Simulation summary

- AlOs [Pm$\bar{3}$m], osmium antisite on the aluminum site: r2SCAN + dilute-defect thermodynamics (remark: not checked against measurements; it's magnetic in only some functionals) low-T effective defect formation energy, E$_{f}$^eff, for the on-stoichiometry crystal 0.96 eV
- Pd$_{2}$Si [P$\bar{6}$2m], palladium vacancy, Pd site, Wyckoff position 3f: RPBE + dilute-defect thermodynamics (remark: not checked against measurements; the crystal distorts easily, so it may depend on the cell; may depend on the cell's size) low-T effective defect formation energy, E$_{f}$^eff, for the on-stoichiometry crystal 0.89 eV
- TiAl$_{3}$ [I4/mmm], titanium self-interstitial, D0₂₂ phase: r2SCAN + dilute-defect thermodynamics (remark: not checked against measurements; a host atom left its site as it relaxed; may not be converged with the cell's size) low-T effective defect formation energy, E$_{f}$^eff, for the on-stoichiometry crystal 4.21 eV
- YSi [Cmcm], silicon vacancy: PBEsol + dilute-defect thermodynamics (remark: not checked against measurements; it's magnetic in only some functionals) low-T effective defect formation energy, E$_{f}$^eff, for the on-stoichiometry crystal 2.28 eV
- Mo$_{3}$Al$_{8}$ [C2/m], aluminum vacancy, Al on Wyckoff site 4i with its nearest neighbor (Al) at 2.68 Å, monoclinic β = 101°: r2SCAN + dilute-defect thermodynamics (remark: not checked against measurements) low-T effective defect formation energy, E$_{f}$^eff, for the on-stoichiometry crystal 2.33 eV
- HfSi$_{2}$ [Cmcm], off-center Hf on Si's site, Si (4c), 1NN: Si, 2.39 Å: RPBE + dilute-defect thermodynamics (remark: not checked against measurements) low-T effective defect formation energy, E$_{f}$^eff, for the on-stoichiometry crystal 3.16 eV
- TaSi$_{2}$ [P6$_{2}$22], off-center Si on Ta's site: RPBE + dilute-defect thermodynamics (remark: not checked against measurements) low-T effective defect formation energy, E$_{f}$^eff, for the on-stoichiometry crystal 3.04 eV
- CoSi [P2$_{1}$3], cobalt vacancy: r2SCAN + dilute-defect thermodynamics (remark: not checked against measurements) low-T effective defect formation energy, E$_{f}$^eff, for the on-stoichiometry crystal 1.12 eV
- Al$_{3}$Os$_{2}$ [I4/mmm], osmium self-interstitial: RPBE + dilute-defect thermodynamics (remark: not checked against measurements) low-T effective defect formation energy, E$_{f}$^eff, for the on-stoichiometry crystal 6.47 eV
- CaAl$_{2}$ [Fd$\bar{3}$m], calcium vacancy: RPBE + dilute-defect thermodynamics (remark: not checked against measurements) low-T effective defect formation energy, E$_{f}$^eff, for the on-stoichiometry crystal 1.34 eV
- LiAl$_{3}$ [Pm$\bar{3}$m], aluminum vacancy: RPBE + dilute-defect thermodynamics (remark: not checked against measurements; defects are too plentiful for the dilute model) low-T effective defect formation energy, E$_{f}$^eff, for the on-stoichiometry crystal 0.84 eV
- NbSi$_{2}$ [P6$_{2}$22], silicon self-interstitial: r2SCAN + dilute-defect thermodynamics (remark: not checked against measurements) low-T effective defect formation energy, E$_{f}$^eff, for the on-stoichiometry crystal 3.18 eV
- NiSi [Pnma], nickel antisite on the silicon site: r2SCAN + dilute-defect thermodynamics (remark: not checked against measurements) low-T effective defect formation energy, E$_{f}$^eff, for the on-stoichiometry crystal 1.72 eV
- Al$_{3}$Ru$_{2}$ [I4/mmm], aluminum vacancy, Wyckoff position 2a of Al: r2SCAN + dilute-defect thermodynamics (remark: not checked against measurements) low-T effective defect formation energy, E$_{f}$^eff, for the on-stoichiometry crystal 3.79 eV
- Al$_{3}$Ni$_{5}$ [Cmmm], aluminum self-interstitial, displacing one nickel atom from its site, cell setting with b > a: RPBE + dilute-defect thermodynamics (remark: not checked against measurements; may not be converged with the cell's size; may depend on the cell's size) low-T effective defect formation energy, E$_{f}$^eff, for the on-stoichiometry crystal 3.70 eV
- Mo5Si3 [I4/mcm], interstitial Mo, having pushed one Si off its site: PBEsol + dilute-defect thermodynamics (remark: not checked against measurements) low-T effective defect formation energy, E$_{f}$^eff, for the on-stoichiometry crystal 5.68 eV